C (Fd-3m, #227), interstitial Be (Be_i) diffusion, path: the lowest for long-range travel, charge +2
functional: r2SCAN
remark: this method missed its lab check
migration barrier at a hydrostatic volume change of -1.5%: 1.401 eV
migration barrier at a hydrostatic volume change of +1.5%: 1.291 eV
migration barrier at -2% biaxial strain in the (001) plane in the most favourable orientation: 1.478 eV
migration barrier at +2% biaxial strain in the (001) plane in the most favourable orientation: 1.216 eV
migration barrier at -1% strain under uniaxial stress along [110] in the most favourable orientation: 1.336 eV
migration barrier at +1% strain under uniaxial stress along [110] in the most favourable orientation: 1.275 eV

α-Al2O3, interstitial Pd (Pd_i) diffusion, path: the lowest for long-range travel within one plane, charge 0
functional: r2SCAN
remark: not checked against measurements
migration barrier at a hydrostatic volume change of -1.5%: 1.708 eV
migration barrier at a hydrostatic volume change of +1.5%: 1.492 eV
migration barrier at -2% biaxial strain in the (001) plane: 1.591 eV
migration barrier at +2% biaxial strain in the (001) plane: 1.572 eV
migration barrier at -1% strain under uniaxial stress along [100] in the most favourable orientation: 1.584 eV
migration barrier at +1% strain under uniaxial stress along [100] in the most favourable orientation: 1.554 eV

diamond-cubic Ge (Fd-3m), F migration by the interstitial mechanism, path: the lowest for long-range travel, charge -1
functional: r2SCAN
remark: this method missed its lab check
migration barrier at a hydrostatic volume change of -1.5%: 0.680 eV
migration barrier at a hydrostatic volume change of +1.5%: 0.645 eV
migration barrier at -2% biaxial strain in the (001) plane in the most favourable orientation: 0.684 eV
migration barrier at +2% biaxial strain in the (001) plane in the most favourable orientation: 0.623 eV
migration barrier at -1% strain under uniaxial stress along [110] in the most favourable orientation: 0.637 eV
migration barrier at +1% strain under uniaxial stress along [110] in the most favourable orientation: 0.622 eV

β-Si3N4 (P6_3/m, #176), interstitial H (H_i) diffusion, path: the lowest for long-range travel along one line, charge +1
functional: r2SCAN
remark: not checked against measurements
migration barrier at a hydrostatic volume change of -1.5%: 1.210 eV
migration barrier at a hydrostatic volume change of +1.5%: 1.253 eV
migration barrier at -2% biaxial strain in the (001) plane: 1.229 eV
migration barrier at +2% biaxial strain in the (001) plane: 1.270 eV
migration barrier at -1% strain under uniaxial stress along [100] in the most favourable orientation: 1.197 eV
migration barrier at +1% strain under uniaxial stress along [100] in the most favourable orientation: 1.201 eV

rutile GeO2 (P4_2/mnm, #136), diffusion of the Si_Ge-v_Ge complex, path: the lowest for long-range travel along one line, charge -4
functional: r2SCAN
remark: a rival form or path lies close; not checked against measurements
migration barrier at a hydrostatic volume change of -1.5%: 2.928 eV
migration barrier at a hydrostatic volume change of +1.5%: 2.644 eV
migration barrier at -2% biaxial strain in the (001) plane: 3.119 eV
migration barrier at +2% biaxial strain in the (001) plane: 2.444 eV
migration barrier at -1% strain under uniaxial stress along [100]: 2.808 eV
migration barrier at +1% strain under uniaxial stress along [100]: 2.722 eV

hcp Ru (P6_3/mmc, #194), diffusion of the Al_Ru-v_Ru complex, path: the lowest for long-range travel
functional: PBEsol
remark: a rival form or path lies close; this method missed its lab check
migration barrier at a hydrostatic volume change of -1.5%: 2.248 eV
migration barrier at a hydrostatic volume change of +1.5%: 2.146 eV
migration barrier at -2% biaxial strain in the (001) plane: 2.324 eV
migration barrier at +2% biaxial strain in the (001) plane: 2.011 eV
migration barrier at -1% strain under uniaxial stress along [100] in the most favourable orientation: 2.168 eV
migration barrier at +1% strain under uniaxial stress along [100] in the most favourable orientation: 2.127 eV

HfZrO4 (hafnium zirconium oxide) (Pc, #7), interstitial Mg (Mg_i) diffusion, an ordered alloy, path: the lowest for long-range travel along one line, charge +2
functional: r2SCAN
remark: a rival form or path lies close; not checked against measurements
migration barrier at a hydrostatic volume change of -1.5%: 2.428 eV
migration barrier at a hydrostatic volume change of +1.5%: 2.497 eV
migration barrier at +2% biaxial strain in the (001) plane: 2.574 eV
migration barrier at -1% strain under uniaxial stress along [100]: 2.461 eV
migration barrier at +1% strain under uniaxial stress along [100]: 2.471 eV

MnP-type NiSi, diffusion of the Pd_Ni-v_Ni complex, path: the lowest for long-range travel
functional: PBEsol
remark: a rival form or path lies close; not checked against measurements
migration barrier at a hydrostatic volume change of -1.5%: 2.625 eV
migration barrier at a hydrostatic volume change of +1.5%: 2.470 eV
migration barrier at -2% biaxial strain in the (001) plane: 2.521 eV
migration barrier at +2% biaxial strain in the (001) plane: 2.416 eV
migration barrier at -1% strain under uniaxial stress along [100]: 2.503 eV
migration barrier at +1% strain under uniaxial stress along [100]: 2.565 eV

Au (Fm-3m), Zr migration by the vacancy mechanism, path: the lowest for long-range travel, on Au's site, paired with a vacancy of Au
functional: PBEsol
remark: this method missed its lab check
migration barrier at a hydrostatic volume change of -1.5%: 1.402 eV
migration barrier at a hydrostatic volume change of +1.5%: 1.333 eV
migration barrier at -2% biaxial strain in the (111) plane in the most favourable orientation: 1.409 eV
migration barrier at +2% biaxial strain in the (111) plane in the most favourable orientation: 1.303 eV
migration barrier at -1% strain under uniaxial stress along [100] in the most favourable orientation: 1.340 eV
migration barrier at +1% strain under uniaxial stress along [100] in the most favourable orientation: 1.304 eV

zinc blende InP (F-43m, #216), interstitial O (O_i) diffusion, path: the lowest for long-range travel, charge 0
functional: r2SCAN
remark: this method missed its lab check
migration barrier at a hydrostatic volume change of -1.5%: 2.238 eV
migration barrier at a hydrostatic volume change of +1.5%: 2.281 eV
migration barrier at -2% biaxial strain in the (001) plane in the most favourable orientation: 2.165 eV
migration barrier at +2% biaxial strain in the (001) plane in the most favourable orientation: 2.268 eV
migration barrier at -1% strain under uniaxial stress along [110] in the most favourable orientation: 2.259 eV
migration barrier at +1% strain under uniaxial stress along [110] in the most favourable orientation: 2.296 eV

HfSiO4 (I4_1/amd, #141), interstitial B (B_i) diffusion, path: the lowest for long-range travel along one line, charge -1
functional: r2SCAN
remark: a rival form or path lies close; a doubtful electronic state; not checked against measurements
migration barrier at a hydrostatic volume change of -1.5%: 1.132 eV
migration barrier at a hydrostatic volume change of +1.5%: 1.477 eV
migration barrier at -2% biaxial strain in the (001) plane: 0.866 eV
migration barrier at +2% biaxial strain in the (001) plane: 1.657 eV
migration barrier at -1% strain under uniaxial stress along [100] in the most favourable orientation: 1.185 eV
migration barrier at +1% strain under uniaxial stress along [100] in the most favourable orientation: 1.379 eV

diamond cubic Si (Fd-3m, #227), diffusion of the C_Si-v_Si complex, path: the lowest for long-range travel, charge -1
functional: r2SCAN
remark: a rival form or path lies close; this method missed its lab check
migration barrier at a hydrostatic volume change of -1.5%: 2.658 eV
migration barrier at a hydrostatic volume change of +1.5%: 2.783 eV
migration barrier at -2% biaxial strain in the (001) plane in the most favourable orientation: 2.344 eV
migration barrier at +2% biaxial strain in the (001) plane in the most favourable orientation: 2.444 eV
migration barrier at -1% strain under uniaxial stress along [110] in the most favourable orientation: 2.643 eV
migration barrier at +1% strain under uniaxial stress along [110] in the most favourable orientation: 2.626 eV

CuAu-I ordered InGaAs2 (P-4m2), Zr migration by the interstitial mechanism, an ordered alloy, path: the lowest for long-range travel within one plane, charge +2
functional: r2SCAN
remark: not checked against measurements
migration barrier at a hydrostatic volume change of -1.5%: 1.033 eV
migration barrier at a hydrostatic volume change of +1.5%: 1.128 eV
migration barrier at -2% biaxial strain in the (001) plane: 0.956 eV
migration barrier at +2% biaxial strain in the (001) plane: 1.158 eV
migration barrier at -1% strain under uniaxial stress along [100] of the tetragonal cell in the most favourable orientation: 1.059 eV
migration barrier at +1% strain under uniaxial stress along [100] of the tetragonal cell in the most favourable orientation: 1.102 eV

Al (Fm-3m, #225), diffusion of the Mo_Al-v_Al complex, path: the lowest for long-range travel
functional: PBEsol
remark: this method missed its lab check
migration barrier at a hydrostatic volume change of -1.5%: 2.372 eV
migration barrier at a hydrostatic volume change of +1.5%: 2.329 eV
migration barrier at -2% biaxial strain in the (111) plane in the most favourable orientation: 2.315 eV
migration barrier at +2% biaxial strain in the (111) plane in the most favourable orientation: 2.259 eV
migration barrier at -1% strain under uniaxial stress along [100] in the most favourable orientation: 2.328 eV
migration barrier at +1% strain under uniaxial stress along [100] in the most favourable orientation: 2.275 eV

fcc Ni, interstitial N (N_i) diffusion, path: the lowest for long-range travel
functional: RPBE
remark: this method missed its lab check
migration barrier at a hydrostatic volume change of -1.5%: 1.285 eV
migration barrier at a hydrostatic volume change of +1.5%: 1.214 eV
migration barrier at -2% biaxial strain in the (111) plane in the most favourable orientation: 1.211 eV
migration barrier at +2% biaxial strain in the (111) plane in the most favourable orientation: 0.977 eV
migration barrier at -1% strain under uniaxial stress along [100] in the most favourable orientation: 1.246 eV
migration barrier at +1% strain under uniaxial stress along [100] in the most favourable orientation: 1.235 eV

3C-Ag, diffusion of the Ru_Ag-v_Ag complex, path: the lowest for long-range travel
functional: PBEsol
remark: a rival form or path lies close; this method missed its lab check
migration barrier at a hydrostatic volume change of -1.5%: 1.494 eV
migration barrier at a hydrostatic volume change of +1.5%: 1.414 eV
migration barrier at -2% biaxial strain in the (111) plane in the most favourable orientation: 1.522 eV
migration barrier at +2% biaxial strain in the (111) plane in the most favourable orientation: 1.380 eV
migration barrier at -1% strain under uniaxial stress along [100] in the most favourable orientation: 1.421 eV
migration barrier at +1% strain under uniaxial stress along [100] in the most favourable orientation: 1.377 eV

zinc blende GaAs, diffusion of the Al_Ga-v_Ga complex, path: the lowest for long-range travel, charge -3
functional: r2SCAN
remark: a rival form or path lies close; this method missed its lab check
migration barrier at a hydrostatic volume change of -1.5%: 2.025 eV
migration barrier at a hydrostatic volume change of +1.5%: 2.009 eV
migration barrier at -2% biaxial strain in the (001) plane in the most favourable orientation: 1.852 eV
migration barrier at +2% biaxial strain in the (001) plane in the most favourable orientation: 1.869 eV
migration barrier at -1% strain under uniaxial stress along [110] in the most favourable orientation: 1.962 eV
migration barrier at +1% strain under uniaxial stress along [110] in the most favourable orientation: 1.986 eV

C54 TiSi2 (Fddd, #70), interstitial He (He_i) diffusion, path: the lowest for long-range travel
functional: PBEsol
remark: a rival form or path lies close; not checked against measurements
migration barrier at a hydrostatic volume change of -1.5%: 0.328 eV
migration barrier at a hydrostatic volume change of +1.5%: 0.303 eV
migration barrier at -2% biaxial strain in the (001) plane: 0.319 eV
migration barrier at +2% biaxial strain in the (001) plane: 0.268 eV
migration barrier at -1% strain under uniaxial stress along [100]: 0.344 eV
migration barrier at +1% strain under uniaxial stress along [100]: 0.288 eV

wurtzite AlN (P6_3mc, #186), interstitial O (O_i) diffusion, path: the lowest for long-range travel within one plane, charge -2
functional: r2SCAN
remark: not checked against measurements
migration barrier at a hydrostatic volume change of -1.5%: 1.225 eV
migration barrier at a hydrostatic volume change of +1.5%: 1.127 eV
migration barrier at -2% biaxial strain in the (001) plane: 1.302 eV
migration barrier at +2% biaxial strain in the (001) plane: 1.010 eV
migration barrier at -1% strain under uniaxial stress along [100] in the most favourable orientation: 1.142 eV
migration barrier at +1% strain under uniaxial stress along [100] in the most favourable orientation: 1.101 eV

zinc blende AlAs, interstitial H (H_i) diffusion, path: the lowest for long-range travel, charge -1
functional: r2SCAN
remark: not checked against measurements
migration barrier at a hydrostatic volume change of -1.5%: 1.326 eV
migration barrier at a hydrostatic volume change of +1.5%: 1.293 eV
migration barrier at -2% biaxial strain in the (001) plane in the most favourable orientation: 1.241 eV
migration barrier at +2% biaxial strain in the (001) plane in the most favourable orientation: 1.082 eV
migration barrier at -1% strain under uniaxial stress along [110] in the most favourable orientation: 1.317 eV
migration barrier at +1% strain under uniaxial stress along [110] in the most favourable orientation: 1.190 eV

zinc blende SiC, interstitial Ca (Ca_i) diffusion, path: the lowest for long-range travel, charge +2
functional: r2SCAN
remark: a rival form or path lies close; not checked against measurements
migration barrier at a hydrostatic volume change of -1.5%: 1.608 eV
migration barrier at a hydrostatic volume change of +1.5%: 1.566 eV
migration barrier at -2% biaxial strain in the (001) plane in the most favourable orientation: 1.695 eV
migration barrier at +2% biaxial strain in the (001) plane in the most favourable orientation: 1.569 eV
migration barrier at -1% strain under uniaxial stress along [110] in the most favourable orientation: 1.578 eV
migration barrier at +1% strain under uniaxial stress along [110] in the most favourable orientation: 1.543 eV

B1 ZrN, interstitial C (C_i) diffusion, path: the lowest for long-range travel
functional: PBEsol
remark: not checked against measurements
migration barrier at a hydrostatic volume change of -1.5%: 2.175 eV
migration barrier at a hydrostatic volume change of +1.5%: 2.152 eV
migration barrier at -2% biaxial strain in the (001) plane: 2.198 eV
migration barrier at +2% biaxial strain in the (001) plane: 2.139 eV
migration barrier at -1% strain under uniaxial stress along [100]: 2.171 eV
migration barrier at +1% strain under uniaxial stress along [100]: 2.161 eV

Cu (Fm-3m), V migration by the vacancy mechanism, path: the lowest for long-range travel, on Cu's site, paired with a vacancy of Cu
functional: PBEsol
remark: this method missed its lab check
migration barrier at a hydrostatic volume change of -1.5%: 0.780 eV
migration barrier at a hydrostatic volume change of +1.5%: 0.730 eV
migration barrier at -2% biaxial strain in the (111) plane in the most favourable orientation: 0.778 eV
migration barrier at +2% biaxial strain in the (111) plane in the most favourable orientation: 0.706 eV
migration barrier at -1% strain under uniaxial stress along [100] in the most favourable orientation: 0.720 eV
migration barrier at +1% strain under uniaxial stress along [100] in the most favourable orientation: 0.694 eV

wurtzite ZnO (P63mc), Ag migration by the interstitial mechanism, path: the lowest for long-range travel within one plane, charge +1
functional: r2SCAN
remark: a rival form or path lies close; not checked against measurements
migration barrier at a hydrostatic volume change of -1.5%: 0.484 eV
migration barrier at a hydrostatic volume change of +1.5%: 0.396 eV
migration barrier at -2% biaxial strain in the (001) plane: 0.529 eV
migration barrier at +2% biaxial strain in the (001) plane: 0.353 eV
migration barrier at -1% strain under uniaxial stress along [100] in the most favourable orientation: 0.453 eV
migration barrier at +1% strain under uniaxial stress along [100] in the most favourable orientation: 0.428 eV